DFT results

Al impurity at the (10-11) symmetric tilt boundary with [1-210] tilt axis in hexagonal close-packed Ru, one solute atom per 0.66 nm²
functional: DFT (r2SCAN)
remark: not checked against measurements
free surface segregation energy E_seg (bulk Ru substitutional reference, most stable site on either fracture surface, exothermic negative): -1.12 eV